## monoclinic Cs₅F₄Cl [#12], Hᵢ⁰, supercell size: 30 atoms
HSE results
remark: doubtful
net spin moment of the cell: 1 μB

## tetragonal La₂MoO₅ [#87], Nb_Mo, site fraction 1/4
vdW-DF-cx results
remark: doubtful: the moment doesn't fit the electron count, so bands are partly filled on this k-mesh
net spin moment of the cell: 2.399 μB
largest spin moment on one atom: 0.526 μB

## chalcopyrite CuInSe2 [I-42d], Ni substituting for Cu, 10% Ni
GGA-PBEsol results
remark: doubtful
net spin moment of the cell: 0.999 μB

## CsRbTe [P4/nmm], neutral Rb vacancy, 24-atom cell
HSE results
net spin moment of the cell: 1 μB
largest spin moment on one atom: 0.187 μB

## BaAu2O2 [I41/amd], neutral H interstitial, 30-atom cell
r²SCAN results
net spin moment of the cell: 1 μB
largest spin moment on one atom: 0.144 μB

## monoclinic In₅As₃S₃ [#6], Zn_In (next to 4 As), site fraction 1/15
GGA-PBEsol results
remark: doubtful
net spin moment of the cell: 0.338 μB
largest spin moment on one atom: 0.067 μB

## M'-type YTaO₄, Mo_Ta, site fraction 1/4
DFT-LDA results
net spin moment of the cell: 1 μB
largest spin moment on one atom: 0.706 μB

## trigonal Mg₃Zn₅S₅Se₃ [#156], Fᵢ⁰, supercell size: 48 atoms
DFT-LDA results
remark: doubtful
net spin moment of the cell: 0.001 μB
largest spin moment on one atom: 0.000 μB

## orthorhombic MnZnF₄ [#30], Mnᵢ⁰, supercell size: 24 atoms
r2SCAN+rVV10 results
remark: not the ground state
net spin moment of the cell: 25 μB
largest spin moment on one atom: 4.410 μB

## In2Ga3Al3N8 [R3m], C substituting for N (site 1 of 8), 3.12% C
r²SCAN results
remark: doubtful
net spin moment of the cell: 0.375 μB
largest spin moment on one atom: 0.147 μB

## Ca2Al2O5 [Ima2], Sb substituting for Ca, 1 in 8
DFT-LDA results
net spin moment of the cell: 1 μB
largest spin moment on one atom: 0.748 μB

## c-Zr3N4 [I-43d], Gd substituting for Zr, 1 in 12
HSE results
remark: doubtful
net spin moment of the cell: 6.75 μB
largest spin moment on one atom: 6.928 μB

## tetragonal Mg₆MnFeO₈ [#123], N_O (next to 6 Mg), site fraction 1/16
HSE results
net spin moment of the cell: 1 μB
largest spin moment on one atom: 4.498 μB

## orthorhombic Sc₂MnTeO₈ [#65], substitutional vanadium on the tellurium site, site fraction 1/4
r²SCAN results
remark: doubtful
net spin moment of the cell: 11.07 μB

## beta-GaSe [P63/mmc], Ni substituting for Ga, 1 in 16
r2SCAN+D3(BJ) results
net spin moment of the cell: 1 μB
largest spin moment on one atom: 0.818 μB

## johachidolite CaAlB₃O₇, V_Al⁰, supercell size: 48 atoms
r²SCAN results
net spin moment of the cell: 3 μB
largest spin moment on one atom: 0.590 μB

## monoclinic Ge₂Sb₄S₃Te₅ [#8], Cu_Ge (site 2 of 2), site fraction 1/6
HSE results
remark: doubtful
net spin moment of the cell: 0.500 μB
largest spin moment on one atom: 0.068 μB

## fergusonite YNbO₄, Al_Nb, site fraction 1/4
r²SCAN results
net spin moment of the cell: 2 μB
largest spin moment on one atom: 0.650 μB

## rhombohedral InGaZnO₄ [#160], Ag_In, site fraction 1/4
r2SCAN+rVV10 results
net spin moment of the cell: 2 μB
largest spin moment on one atom: 0.757 μB

## monoclinic Cu₂NiSnO₄ [#10], Zn_Cu (site 1 of 2), site fraction 1/8
r2SCAN+rVV10 results
remark: doubtful: the moment doesn't fit the electron count, so bands are partly filled on this k-mesh
net spin moment of the cell: 7.833 μB
largest spin moment on one atom: 1.655 μB

## monoclinic YScAlInN₄ [#8], C_N (next to 2 Al, 1 In, 1 Sc and 2 Y), site fraction 1/16
GGA-PBEsol results
net spin moment of the cell: 0.997 μB
largest spin moment on one atom: 0.238 μB

## orthorhombic LaTaO₄, Pd_Ta, doped with 25% palladium
DFT-LDA results
net spin moment of the cell: 1 μB

## monoclinic GaI₂ [#5], V_I⁰ (site 2 of 2), supercell size: 48 atoms
GGA-PBEsol results
net spin moment of the cell: 1 μB
largest spin moment on one atom: 0.264 μB

## monoclinic Hf₂ZrFe₄Ge₄ [#12], Hf_Ge⁰ (6-fold site), supercell size: 33 atoms
r²SCAN results
net spin moment of the cell: 22.94 μB
largest spin moment on one atom: 2.607 μB

## CdBi2PbO6 [R3], F substituting for O (site 1 of 2), 1 in 24
r²SCAN results
net spin moment of the cell: 1 μB
largest spin moment on one atom: 0.187 μB

## monoclinic CaP₄ [#14], V_P⁰ (3-fold site), supercell size: 30 atoms
GGA-PBEsol results
remark: doubtful: the moment doesn't fit the electron count, so bands are partly filled on this k-mesh
net spin moment of the cell: 0.555 μB
largest spin moment on one atom: 0.116 μB

## orthorhombic LaYO₃, Ca_Y, site fraction 1/8
GGA-PBEsol results
net spin moment of the cell: 0.943 μB
largest spin moment on one atom: 0.067 μB

## tetragonal Ba₃CaF₈ [#139], V_Ba⁰ (site 1 of 2), supercell size: 24 atoms
GGA-PBEsol results
remark: doubtful: it relaxed to a cell whose proportions differ from the given one's by over 8%
net spin moment of the cell: 2 μB
largest spin moment on one atom: 0.109 μB

## triclinic La₂W₂O₉ [#2], Ba_La (site 2 of 2), site fraction 1/4
r2SCAN+D3(BJ) results
net spin moment of the cell: 1 μB
largest spin moment on one atom: 0.528 μB

## orthorhombic SrLaAgSTe₂ [#63], Sb_Te, site fraction 1/12
mBEEF results
remark: doubtful
net spin moment of the cell: 0.999 μB
largest spin moment on one atom: 0.206 μB

## orthorhombic Ba₃ZrTi₂O₉ [#38], Zrᵢ⁰, supercell size: 30 atoms
MS-B86bl results
remark: doubtful: the moment doesn't fit the electron count, so bands are partly filled on this k-mesh
net spin moment of the cell: 1.876 μB
largest spin moment on one atom: 0.522 μB

## CoSb₂O₃Br₂, S_O (site 2 of 2) in a sheet, site fraction 1/12
r²SCAN results
remark: not the ground state
net spin moment of the cell: 12 μB
largest spin moment on one atom: 2.543 μB